[DFT (r2SCAN)] monoclinic CoRh2 [Cm]: G-modulus = 111 GPa, modulus of elasticity = 289 GPa
[DFT (r2SCAN)] Ti4H9 [I4/mmm]: calculated E_g = 0.00 eV
[DFT (r2SCAN)] orthorhombic AlSiTi [Cmcm]: ΔE_f = -0.50 eV/atom
[DFT (r2SCAN)] TaCo2B [Pnma] (remark: the magnetic order is undecided): largest site-resolved magnetic moment = 0.35 μB, saturation magnetisation μ_0M_s = 0.00 T, magnitude of the spin polarisation P at the Fermi energy = 0.00 %, E(lowest non-FM order) − E(FM) = -2 meV per magnetic atom